First-principles data

| Compound | Space group | Case | Method | Remark | Result |
|---|---|---|---|---|---|
| trigonal ordered ZnSe0.5Te0.5 | P3m1 | neutral V_Te defect (site 3 of 4), 48-atom supercell, elemental reference states | HSE06 | doubtful: it includes the strain energy of another functional's geometry | formation enthalpy 3.21 eV |
| monoclinic ordered Sn0.5Si0.5 | P21 | - | MACE-MPA-0 (machine-learned potential) | - | enthalpy of formation 0.24 eV atom⁻¹ |